Calculated properties

[the mean of r²SCAN and BEEF-vdW] +1% strained Ni/Ni/Co(0001) slab with adsorbed O atoms: O adsorption energy at 1/4 ML coverage = -2.50 eV, energy change ΔE for reversing the order of the top two layers beneath an oxygen adlayer = 0.00 eV per atom
[the mean of r²SCAN and BEEF-vdW] O/Ni/Ni/Cu(111): O adsorption energy at 1/4 ML coverage = -2.47 eV, E_ads(O) from 1/4 to 1/2 ML = -1.67 eV, differential O adsorption energy from 1/2 to 1 ML = -0.26 eV, energy change ΔE for reversing the order of the top two layers beneath an oxygen adlayer = 0.00 eV per atom
[the mean of r²SCAN and BEEF-vdW] atomic oxygen on the Ir monolayer supported on Pt(111) at a strain of -0.5%: O adsorption energy at 1/4 ML coverage = -2.15 eV, wavenumber of the perpendicular mode of adsorbed O at 1/4 ML = 454 cm^-1, energy change ΔE for reversing the order of the top two layers beneath an oxygen adlayer = 0.20 eV per atom
[HSE06 (our DFT code, free layers: 2, k points: 12, layers: 4, vacuum ang: 20)] chemisorbed oxygen on Ta(110) with -2% lattice strain: O adsorption energy at 1/4 ML coverage = -5.06 eV, change in surface work function upon adsorption of 1/4 ML = -0.52 eV
[r²SCAN (VASP, four layers)] O/Rh/Ru/Rh(111): O adsorption energy at 1/4 ML coverage = -1.97 eV, E_ads(O) from 1/4 to 1/2 ML = -1.27 eV
[HSE06 (our DFT code, free layers: 2, k points: 12, layers: 4)] chemisorbed oxygen on Cu(111) with +5% lattice strain: O adsorption energy at 1/4 ML coverage = -1.37 eV, change in surface work function upon adsorption of 1/4 ML = 1.18 eV
[BEEF-vdW (VASP, free layers: 2, k points: 12, layers: 4, spin orbit: False)] atomic oxygen on the Rh monolayer supported on Os(0001) at a strain of -1.3%: O adsorption energy at 1/4 ML coverage = -1.72 eV, wavenumber of the perpendicular mode of adsorbed O at 1/4 ML = 460 cm^-1
[r²SCAN (VASP, free layers: 2, k points: 18, layers: 4)] oxygen on a monolayer of Ir on Ir on Pd(111) at +0.6% strain: O adsorption energy at 1/4 ML coverage = -1.86 eV
[r²SCAN (VASP, four layers)] chemisorbed oxygen on Al(111) with +2% lattice strain: O adsorption energy at 1/4 ML coverage = -4.65 eV, change in surface work function upon adsorption of 1/4 ML = -0.17 eV
[HSE06 (VASP, free layers: 2, k points: 12, layers: 4)] chemisorbed oxygen on Re(0001) with +6.5% lattice strain: O adsorption energy at 1/4 ML coverage = -4.03 eV, change in surface work function upon adsorption of 1/4 ML = 0.09 eV
[RPA (GPAW, free layers: 2, layers: 4)] chemisorbed oxygen on Rh(111) with +1% lattice strain: O adsorption energy at 1/4 ML coverage = -1.91 eV, E_ads(O) from 1/4 to 1/2 ML = -1.56 eV
[r²SCAN (VASP, free layers: 2, k points: 12, layers: 4)] O_ads on Ir/Ru(0001) capped with one monolayer of Pt (strain = +3.5%): O adsorption energy at 1/4 ML coverage = -0.87 eV, E_ads(O) from 1/4 to 1/2 ML = -0.52 eV
[BEEF-vdW (Quantum ESPRESSO, free layers: 2, k points: 12, layers: 10)] atomic oxygen on the Pd monolayer supported on Ru(0001) at a strain of -1.3%: O adsorption energy at 1/4 ML coverage = -0.48 eV
[the mean of r²SCAN and BEEF-vdW] oxygen on a monolayer of Ta on Ir on Ta(110) at -2% strain: O adsorption energy at 1/4 ML coverage = -5.24 eV, E_ads(O) from 1/4 to 1/2 ML = -4.79 eV, differential O adsorption energy from 1/2 to 1 ML = -4.00 eV, change in surface work function upon adsorption of 1/4 ML = -0.25 eV, wavenumber of the perpendicular mode of adsorbed O at 1/4 ML = 496 cm^-1, energy change ΔE for reversing the order of the top two layers beneath an oxygen adlayer = 1.3 eV per atom
[the mean of r²SCAN and BEEF-vdW] O/Al(1 ML)/Mo/Al(111) system subjected to +2% strain: O adsorption energy at 1/4 ML coverage = -4.24 eV, E_ads(O) from 1/4 to 1/2 ML = -4.55 eV, change in surface work function upon adsorption of 1/4 ML = -0.07 eV, wavenumber of the perpendicular mode of adsorbed O at 1/4 ML = 366 cm^-1, energy change ΔE for reversing the order of the top two layers beneath an oxygen adlayer = 0.99 eV per atom
[BEEF-vdW (VASP, free layers: 2, k points: 12, layers: 4)] chemisorbed oxygen on Ti(0001) with +1% lattice strain: O adsorption energy at 1/4 ML coverage = -5.83 eV, change in surface work function upon adsorption of 1/4 ML = -0.10 eV